Computed values

| Crystal | Space group | Theory | Fermi velocity [10⁵ m/s] | Drude plasma frequency for E ∥ a [eV] | Plasma frequency along the b axis [eV] | Plasma frequency along the c axis [eV] |
|---|---|---|---|---|---|---|
| Na2Ga7Ge | P-4m2, #115 | r²SCAN | 9.18 | 5.95 | 5.95 | 1.95 |